Computed values

Q: What does SOGGA give for TiNbVIr(110) (space group F-43m, cubic) (10.9 Å thick) (remark: doubtful: it includes the strain energy of another functional's geometry)?
A: The surface energy σ is 2.86 J m⁻².